First-principles data

According to r2SCAN+rVV10, Bi4AuTe7 [P-3m1] has a states at the Fermi level of 0.59 per eV per atom.
At the r²SCAN level, In5Sn [C2/m] shows a states at the Fermi level of 0.44 per eV per atom.
At the r²SCAN level, KBeTiS3 [Cmcm] shows a states at the Fermi level of 0.10 per eV per atom.
At the r²SCAN level, ScNiCu4 [F-43m] shows a states at the Fermi level of 0.77 per eV per atom.
At the r²SCAN level, VCo2Ni [P4/mmm] shows a states at the Fermi level of 0.37 per eV per atom.
According to r²SCAN, PtCu4Au4 [I4/mmm] has a states at the Fermi level of 0.24 per eV per atom.
According to r²SCAN, MnCoPt6 [C2/m] has a states at the Fermi level of 0.88 per eV per atom.
At the r²SCAN level, PtAu2Zn4 [Cmmm] shows a states at the Fermi level of 0.29 per eV per atom.
At the r²SCAN level, Sc2ZrNbN4 [P2/m] shows a states at the Fermi level of 0.33 per eV per atom.
According to r2SCAN+U, Ba3Fe2GaO9 [P-3m1] has a states at the Fermi level of 0.32 per eV per atom.
According to r²SCAN, Pd3Au7 [C2/m] has a states at the Fermi level of 0.29 per eV per atom.
At the r²SCAN level, CaPd2In [P63/mmc] shows a states at the Fermi level of 0.41 per eV per atom.
At the r²SCAN level, TaMnNi [Imma] shows a states at the Fermi level of 1.03 per eV per atom.
According to r²SCAN, CaZnGa [P63/mmc] has a states at the Fermi level of 0.40 per eV per atom.
At the r²SCAN level, SrCo3P2 [C2/m] shows a states at the Fermi level of 0.36 per eV per atom.
According to r²SCAN, Ti5MoPt4 [P4/mmm] has a states at the Fermi level of 0.99 per eV per atom.
According to r²SCAN, Y2Pt9Zn [P4/mmm] has a states at the Fermi level of 0.72 per eV per atom.
At the r²SCAN level, AgIn5Ga4 [P4/mmm] shows a states at the Fermi level of 0.42 per eV per atom.
According to r²SCAN, CuAu3Zn8 [Fmmm] has a states at the Fermi level of 0.31 per eV per atom.
At the r²SCAN level, YNi4ZnSn2 [R-3m] shows a states at the Fermi level of 0.55 per eV per atom.
According to r²SCAN, Sc2MgCu2 [P4/mbm] has a states at the Fermi level of 1.01 per eV per atom.
At the r2SCAN+rVV10 level, Ba4NiRh2Zn [P-6m2] shows a states at the Fermi level of 0.35 per eV per atom.
According to r²SCAN, LaMg2Zn2Sn2 [R-3m] has a states at the Fermi level of 0.26 per eV per atom.
According to r²SCAN, La3Au4Zn2 [Amm2] has a states at the Fermi level of 0.64 per eV per atom.